Simulation summary

According to DFT (PBEsol), Cr4Ba2As4N [Pmmm, No. 47] (ferromagnetic) has a net magnetization of 0.68 Bohr magnetons per atom.
According to r2SCAN meta-GGA, NiMoO4 [Cmcm] (spins up-up-down-down) has a net magnetization of 0.00 Bohr magnetons per atom.
According to WC, TiV5Cr2 [I4/mmm] (on the lattice of TiV5W2) has a net magnetization of 0.00 Bohr magnetons per atom.
According to DFT (PBEsol), CoPt3Ni4 [C2/m] has a net magnetization of 0.67 Bohr magnetons per atom.
According to BEEF-vdW, Ga5Mn2Hf [I4/mmm, No. 139] (ferromagnetic (101) planes stacked antiferromagnetically) has a net magnetization of 0.00 Bohr magnetons per atom.
According to OFR2, ZnNi6Zr [P-6m2, No. 187] has a net magnetization of 0.06 Bohr magnetons per atom.
According to WC, CoPtPdNi [P2/m] has a net magnetization of 0.82 Bohr magnetons per atom.
At the mBEEF level, V3TaTi2C4 [P-3m1, No. 164] (external pressure of 4 GPa) shows a net magnetization of 0.25 Bohr magnetons per atom.
At the r2SCAN meta-GGA level, cubic PbVO3 [Pm-3m] (on the lattice of BaVO3) shows a net magnetization of 0.20 Bohr magnetons per atom.
At the vdW-DF2 level, MnN2Se2 [P-3m1, No. 164] shows a net magnetization of 0.57 Bohr magnetons per atom.
At the TM level, beta-O [R-3m] (+2% biaxial strain in the (0001) plane, other dimensions held) shows a net magnetization of 1.00 Bohr magnetons per atom.
At the r2SCAN meta-GGA level, PtFeBaO6 [P-31c, No. 163] (ferromagnetic) shows a net magnetization of 0.23 Bohr magnetons per atom.
At the r2SCAN meta-GGA level, Heusler Fe2MnSi (+2% equibiaxial strain in (001), other strain components zero) shows a net magnetization of 1.74 Bohr magnetons per atom. Experimentally, unstrained Fe2MnSi (L2_1, Fm-3m) has a saturation moment per atom of 0.44 μB.
At the DFT-LDA level, AuPt4Mn5 [P4/mmm, No. 123] (remark: not the ground state) shows a net magnetization of 2.13 Bohr magnetons per atom.
At the rVV10+SOC level, Zn3Mn2Zr [P4/mmm, No. 123] (under biaxial strain of -3% in the (001) plane) shows a net magnetization of 0.00 Bohr magnetons per atom.
At the DFT (PBEsol) level, ZrTaCr2C4 [P2/m, No. 10] (remark: not the ground state) shows a net magnetization of 0.36 Bohr magnetons per atom.
At the DFT (PBEsol) level, Fe2CrCSn [P4/mmm, No. 123] (under biaxial strain of -1% in the (001) plane) shows a net magnetization of 0.52 Bohr magnetons per atom.
At the HSE06 hybrid DFT level, Ga2Co2Se5 [P-3m1, No. 164] shows a net magnetization of 0.22 Bohr magnetons per atom.
At the HSE06 hybrid DFT level, MnNi3Pt [I4mm] (remark: not the ground state) shows a net magnetization of 1.34 Bohr magnetons per atom.
According to HSE06 hybrid DFT, VNiO4 [C2/m, No. 12] (ε_[010] = +1.5%, uniaxial) has a net magnetization of 0.17 Bohr magnetons per atom.
According to OFR2, FeCN2 [P-6m2] has a net magnetization of 0.00 Bohr magnetons per atom.
At the r2SCAN meta-GGA level, MnIr [P4/mmm, No. 123] (under biaxial strain of +1% in the (001) plane) shows a net magnetization of 0.00 Bohr magnetons per atom.
At the r2SCAN meta-GGA level, GaInZnCu4Mn [P4/mmm, No. 123] shows a net magnetization of 0.48 Bohr magnetons per atom.
At the DFT (PBEsol) level, Pt8Pd2CoMn [I4mm, No. 107] shows a net magnetization of 0.48 Bohr magnetons per atom.
According to DFT (PBEsol), Ni3PtCo2Mn2 [C2/m, No. 12] (remark: not the ground state) has a net magnetization of 0.00 Bohr magnetons per atom.
At the DFT-LDA level, CoFCl [P2_1/m, No. 11] (spin spiral, turn angle 90°) shows a net magnetization of 0.00 Bohr magnetons per atom.
According to r2SCAN meta-GGA, Al5Cr2V2 [Immm, No. 71] (remark: doubtful) has a net magnetization of 0.22 Bohr magnetons per atom.
According to DFT (PBEsol), Cu2Ni5Mn [I4/mmm, No. 139] (external pressure of 4 GPa) has a net magnetization of 0.62 Bohr magnetons per atom.
At the BEEF-vdW level, TaCrMg2N4 [P2/m, No. 10] shows a net magnetization of 0.00 Bohr magnetons per atom.
At the r2SCAN meta-GGA level, TiIn2KCl6 [R3, No. 146] shows a net magnetization of 0.10 Bohr magnetons per atom.
At the HSE06 hybrid DFT level, V3Pb2O8 [C2/m, No. 12] (in the Pb2Ti3O8 lattice) shows a net magnetization of 0.23 Bohr magnetons per atom.
According to r2SCAN meta-GGA, Al2PtNiCo3Ti3 [Cm, No. 8] (ε_[010] = -3.6%, uniaxial) has a net magnetization of 0.32 Bohr magnetons per atom.